{"formula": "ZnSnN2 (zinc tin nitride)", "sg": "Pm, #6", "xc": "DFT-LDA", "E − E(Pna21 ordering) [meV atom⁻¹]": 54.78}